a-InGaZnO (In:Ga:Zn = 1:4:1), O atom (bonded to 3 Ga; 2.89 Å from the defect) at an O vacancy holding one H (charge +1; as H on metal; the missing O was bonded to 1 In and 2 Ga; nearest metals Ga at 2.1 Å, In at 2.5 Å, Ga at 2.6 Å, Ga at 3.2 Å and Ga at 3.4 Å) by r2SCAN (remark: such values missed their lab check; a learned potential made the glass) => ¹⁷O QCC (C_Q) 4.92 MHz, asymmetry η_Q of the quadrupole coupling tensor 0.56
alpha-aluminum(III) oxide in R-3c, Y–Si complex (Y_Al–Si_Al), net charge -1 e by r2SCAN (remark: such values missed their lab check) => initial-state O 1s core-level shift (CLS) in binding energy vs. pristine bulk, mean over 3 atoms 2.0 Å from the defect centre -1.99 eV, initial-state O 1s core-level shift (CLS) in binding energy vs. pristine bulk, mean over 3 atoms 2.6 Å from the defect centre 0.29 eV, initial-state O 1s core-level shift (CLS) in binding energy vs. pristine bulk, mean over 3 atoms 3.1 Å from the defect centre -1.08 eV
amorphous In-Ga oxide (In:Ga = 1:5), Ga atom (bonded to 4 O; 2.49 Å from the defect) at an O vacancy holding one H (charge -1; as H on metal; the missing O was bonded to 1 In and 2 Ga; nearest metals Ga at 1.7 Å, In at 1.8 Å, Ga at 2.2 Å, Ga at 3.2 Å and Ga at 3.3 Å) by r2SCAN (remark: not checked against measurements; a learned potential made the glass; metals trap two of the electrons, and in HSE06 such forms are almost never as stable as charge +1; without the cell's charged background, about 0.2 eV higher per unit of positive charge; with the core hole its sign may differ) => ΔE_B(Ga 1s, initial state) with respect to the pristine-film Ga average -0.19 eV, defect-induced initial-state shift in the Ga 1s binding energy of the same atom -0.01 eV
bare (001) surface of the monoclinic polymorph of HfO2, ordered monolayer of the carboxylic acid C7HF5O2 (R-COOH → RCOO* + H*, R = pentafluorophenyl, H* on a surface anion), molecular coverage 1.9 nm⁻², 1 per periodic cell by rev-vdW-DF2 (remark: not checked against measurements; the surface may rebuild to a lower form; the reference surface relaxed to a lower form) => SAM formation energy per molecule vs the unfunctionalized surface and gas-phase precursor (negative if exothermic) -3.00 eV, SAM formation energy per area vs the unfunctionalized surface and gas-phase precursor (favorable when negative) -5.7 eV/nm²
clean NiSi(010) surface (indexed in Pnma with b as the shortest axis), C atom (bonded to H and 2 C, and to Si of the surface) of intact adsorbed RuCp2, adsorption density 0.89 nm⁻² by r2SCAN+rVV10 (remark: the thin slab distorts; the surface is metastable, as it has a lower form; partly dissociated, with a bond stretched by over 18%) => bonded C–H distance 1.09 Å, smallest bond length d(C–C) 1.46 Å, d_max(C–C) 1.50 Å, adsorbate–surface C–Si bond length 1.99 Å, z coordinate relative to the highest non-hydrogen atom of the slab without adsorbate 1.9 Å
the reaction Si2Cl6* → 2 SiCl3* on Si-terminated IrSi(011) (axes b < a < c) precovered with 19.1 Ir per nm², 1.57 nm² cell by r2SCAN+rVV10//rev-vdW-DF2 (remark: the same calculation in rev-vdW-DF2 missed its lab check on clean surfaces' barriers; the surface itself rearranges; DFT didn't follow the whole path; the saddle is mainly another motion than the bond's breaking) => activation energy from the adsorbed reactant 0.69 eV
a single Cr adatom at a B step (with a triangular microfacet) of Pd(111) by PBEsol (remark: the same calculation in r2SCAN+rVV10 missed its lab check on metal adatoms; the adatom is metastable, as it's lower once it enters or rearranges the surface; the program warned about an electronic state) => step-foot adsorption energy, E_ads = E(slab+atom) − E(slab) − E(atom) -4.284 eV
SiH4 adsorbed on Si-terminated MnP-type RhSi(011) (axes b < a < c) precovered with 15.2 Si per nm², 1.58 nm² cell by rev-vdW-DF2 (remark: this method missed its lab check on clean surfaces) => chemisorption or physisorption energy (negative if bound) -0.29 eV